First-principles data

compound & space group & system & method & result \\
\hline
HfMoGe$_{2}$ & Imm2 & - & PBEsol+DMFT & largest lasting moment of a d shell in the paramagnet 0.248 μB; largest instantaneous moment of a d shell 1.781 μB; mass enhancement of the quasiparticles 1.127 \\
CuAgMnSbS$_{4}$ & I$\bar{4}$ & - & PBEsol+DMFT & largest lasting moment of a d shell in the paramagnet 4.347 μB; largest instantaneous moment of a d shell 4.409 μB \\
L12 Ni$_{3}$Fe & Pm$\bar{3}$m & - & PBEsol+DMFT & largest lasting moment of a d shell in the paramagnet 2.563 μB; largest instantaneous moment of a d shell 2.773 μB \\
LaFe$_{2}$C$_{2}$ & Fmmm & - & PBEsol+DMFT & largest lasting moment of a d shell in the paramagnet 0.193 μB; largest instantaneous moment of a d shell 1.711 μB; mass enhancement of the quasiparticles 1.244 \\
monoclinic aluminum orthoniobate & - & +1% (001) biaxial strain & PBEsol+DMFT & largest lasting moment of a d shell in the paramagnet 0.056 μB; largest instantaneous moment of a d shell 1.371 μB \\
MnS$_{2}$ (manganese disulphide) & R$\bar{3}$m & - & PBEsol+DMFT & largest lasting moment of a d shell in the paramagnet 2.958 μB; largest instantaneous moment of a d shell 3.222 μB \\
Hf$_{5}$NbAu$_{2}$ & P$\bar{4}$m2 & - & PBEsol+DMFT & largest lasting moment of a d shell in the paramagnet 0.216 μB; largest instantaneous moment of a d shell 1.778 μB; mass enhancement of the quasiparticles 1.050 \\
BaNiZnAl$_{2}$ & I4mm & - & PBEsol+DMFT & largest lasting moment of a d shell in the paramagnet 0.059 μB; largest instantaneous moment of a d shell 0.928 μB; mass enhancement of the quasiparticles 1.081 \\
CaFe$_{2}$SiP & I4mm & - & PBEsol+DMFT & largest lasting moment of a d shell in the paramagnet 0.311 μB; largest instantaneous moment of a d shell 1.682 μB; mass enhancement of the quasiparticles 1.427 \\
Ti$_{4}$AuSiC$_{2}$ & P$\bar{6}$m2 & - & PBEsol+DMFT & largest lasting moment of a d shell in the paramagnet 0.118 μB; largest instantaneous moment of a d shell 1.566 μB; mass enhancement of the quasiparticles 1.101 \\
CuF$_{3}$ (copper trifluoride) & C2/m & -0.8% (001) biaxial strain & PBEsol+DMFT & largest lasting moment of a d shell in the paramagnet 1.794 μB; largest instantaneous moment of a d shell 1.842 μB \\
CoGe (cobalt monogermanide) & Pnma & - & PBEsol+DMFT & largest lasting moment of a d shell in the paramagnet 0.205 μB; largest instantaneous moment of a d shell 1.376 μB; mass enhancement of the quasiparticles 1.424 \\
CoPtW$_{2}$P$_{4}$ & P$\bar{3}$m1 & - & PBEsol+DMFT & largest lasting moment of a d shell in the paramagnet 0.086 μB; largest instantaneous moment of a d shell 1.313 μB; mass enhancement of the quasiparticles 1.080 \\
Ta2NbAsP2 & Amm2 & - & PBEsol+DMFT & largest lasting moment of a d shell in the paramagnet 0.000 μB; largest instantaneous moment of a d shell 1.717 μB; mass enhancement of the quasiparticles 1.031 \\
AuCrSe$_{2}$ & R3m & - & PBEsol+DMFT & largest lasting moment of a d shell in the paramagnet 3.247 μB; largest instantaneous moment of a d shell 3.455 μB \\
ZrPdNiSn & F$\bar{4}$3m & - & PBEsol+DMFT & largest lasting moment of a d shell in the paramagnet 0.076 μB; largest instantaneous moment of a d shell 0.970 μB; mass enhancement of the quasiparticles 1.173 \\